Task: estimate the r²SCAN result for CdAl2GeAs4 [P-42m].
Answer: mass density 4.66 g/cm^3, energy relative to competing phases 54 meV per atom, cohesive energy per atom 3.29 eV/atom and D(EF) 0.01 per eV per atom

Q: What does GGA-PBEsol give for MnSi2 [I4/mmm]?
A: The mass density is 5.35 g/cm^3, the energy relative to competing phases is 72 meV per atom and the D(EF) is 0.20 per eV per atom.
In experiments on MnSi2 (tetragonal), the density is 5.24 g/cm³.

Q: What does r2SCAN+rVV10 give for Ba2CBi [Pbam]?
A: The mass density is 5.37 g/cm^3 and the cohesive energy per atom is 4.38 eV/atom.

Task: estimate the r2SCAN+U+rVV10 result for Cu2B2O5 [P-1].
Answer: mass density 4.29 g/cm^3 and energy relative to competing phases 87 meV per atom

Task: estimate the GGA-PBEsol result for La11AgAl6B60 [P4/mmm].
Answer: mass density 4.72 g/cm^3, energy relative to competing phases 14 meV per atom and D(EF) 0.14 per eV per atom

Q: What does r²SCAN give for TmMgScCS2 [P3m1]?
A: The mass density is 5.15 g/cm^3 and the energy relative to competing phases is 26 meV per atom.

Q: What does r2SCAN+rVV10 give for KInTe2 [P-4m2]?
A: The mass density is 3.99 g/cm^3, the energy relative to competing phases is 176 meV per atom and the cohesive energy per atom is 2.85 eV/atom.

Q: What does r²SCAN give for brannerite-type ZnV2O6 [C2/m]?
A: The mass density is 4.36 g/cm^3, the energy relative to competing phases is 4 meV per atom and the cohesive energy per atom is 5.43 eV/atom.
Experimentally, ZnV2O6 (C2) has a density of 4350 kg/m³.

Q: What does r2SCAN+rVV10 give for GaMoTe2Se [R3m]?
A: The mass density is 6.54 g/cm^3, the energy relative to competing phases is 60 meV per atom and the cohesive energy per atom is 3.76 eV/atom.

Task: estimate the r²SCAN result for NiAuGa4 [P4/mmm].
Answer: mass density 8.86 g/cm^3, energy relative to competing phases 9 meV per atom, cohesive energy per atom 3.53 eV/atom and D(EF) 0.32 per eV per atom

Task: estimate the r²SCAN result for Sc3NbC3 [Pm-3m].
Answer: mass density 4.60 g/cm^3, energy relative to competing phases 23 meV per atom, cohesive energy per atom 6.58 eV/atom and D(EF) 0.14 per eV per atom

Task: estimate the r²SCAN result for KTi3N4 [P3m1].
Answer: mass density 4.43 g/cm^3, cohesive energy per atom 5.77 eV/atom and D(EF) 0.28 per eV per atom

Q: What does r²SCAN give for CaY4Sb4Te [I4/mmm]?
A: The mass density is 5.52 g/cm^3, the energy relative to competing phases is 22 meV per atom, the cohesive energy per atom is 4.58 eV/atom and the D(EF) is 0.08 per eV per atom.

Task: estimate the r²SCAN result for Y27Ge53 [C2].
Answer: mass density 5.92 g/cm^3, energy relative to competing phases 47 meV per atom, cohesive energy per atom 4.61 eV/atom and D(EF) 0.26 per eV per atom

Task: estimate the r²SCAN result for Zn3(IO6)(IO3) [R3].
Answer: mass density 5.58 g/cm^3, energy relative to competing phases 57 meV per atom and cohesive energy per atom 3.15 eV/atom

Task: estimate the r2SCAN+rVV10 result for BiOS [I4/mmm].
Answer: mass density 7.63 g/cm^3, energy relative to competing phases 80 meV per atom and cohesive energy per atom 3.72 eV/atom

Task: estimate the r2SCAN+D4 result for orthorhombic BiSbSe3 [Pnma].
Answer: mass density 6.66 g/cm^3 and energy relative to competing phases 6 meV per atom

Q: What does r2SCAN+rVV10 give for Rb2AgVTe4 [Fddd]?
A: The mass density is 4.89 g/cm^3, the energy relative to competing phases is 37 meV per atom and the cohesive energy per atom is 3.18 eV/atom.

Task: estimate the r2SCAN+U+rVV10 result for NiV2F12 [R-3].
Answer: mass density 3.65 g/cm^3 and energy relative to competing phases -20 meV per atom

Q: What does r²SCAN give for double perovskite Cs2NaScCl6?
A: The mass density is 3.12 g/cm^3 and the cohesive energy per atom is 3.83 eV/atom.

Task: estimate the r²SCAN result for NiIn8Te6 [Fm-3m].
Answer: mass density 6.01 g/cm^3, energy relative to competing phases 189 meV per atom, cohesive energy per atom 2.73 eV/atom and D(EF) 0.39 per eV per atom

Task: estimate the r2SCAN+rVV10 result for GaSe [C2/m].
Answer: mass density 5.00 g/cm^3, energy relative to competing phases 17 meV per atom and cohesive energy per atom 3.53 eV/atom
When GaSe (hexagonal, P63/mmc) is measured, the density is 5.03 g/cm³.

Q: What does r²SCAN give for Ta4Co5Sb5 [I-4]?
A: The mass density is 10.66 g/cm^3, the energy relative to competing phases is -132 meV per atom and the cohesive energy per atom is 5.18 eV/atom.

Q: What does r²SCAN give for MgPtIn [F-43m]?
A: The mass density is 8.79 g/cm^3, the energy relative to competing phases is 13 meV per atom, the cohesive energy per atom is 3.94 eV/atom and the D(EF) is 0.43 per eV per atom.

Task: estimate the r2SCAN+rVV10 result for SbAsS3 [P2_1/c].
Answer: mass density 3.91 g/cm^3, energy relative to competing phases 18 meV per atom and cohesive energy per atom 3.25 eV/atom
In the lab, it shows a density of 4.02 g/cm³ (getchellite, from X-ray cell).

Task: estimate the r²SCAN result for hcp Pt [P6_3/mmc].
Answer: mass density 21.02 g/cm^3, cohesive energy per atom 5.62 eV/atom and D(EF) 1.564 per eV per atom
Measurements on Pt (Fm-3m) find a cohesive energy of 565.7 kJ/mol. Measurements on Pt (cubic, Fm-3m) find a density of 21.4 g/cm³.

Task: estimate the r²SCAN result for AgSbO3 [Pmma].
Answer: mass density 7.06 g/cm^3, energy relative to competing phases 40 meV per atom and cohesive energy per atom 3.90 eV/atom

Task: estimate the r2SCAN+U result for SrAg24Ni7F48 [P-1].
Answer: mass density 6.07 g/cm^3 and energy relative to competing phases 26 meV per atom

Q: What does r²SCAN give for TiSi17N24 [Pm]?
A: The mass density is 3.22 g/cm^3, the energy relative to competing phases is 27 meV per atom and the cohesive energy per atom is 6.02 eV/atom.

Task: estimate the r²SCAN result for NaNb9W4Se2 [P4/mmm].
Answer: mass density 10.28 g/cm^3, energy relative to competing phases 73 meV per atom, cohesive energy per atom 6.25 eV/atom and D(EF) 0.72 per eV per atom

Q: What does r²SCAN give for Hf4MoN5 [I4/m]?
A: The mass density is 12.88 g/cm^3, the energy relative to competing phases is 110 meV per atom, the cohesive energy per atom is 7.10 eV/atom and the D(EF) is 0.22 per eV per atom.

Q: What does r²SCAN give for W7Re2B4C7 [Pmm2]?
A: The mass density is 14.81 g/cm^3, the energy relative to competing phases is 32 meV per atom, the cohesive energy per atom is 7.68 eV/atom and the D(EF) is 0.18 per eV per atom.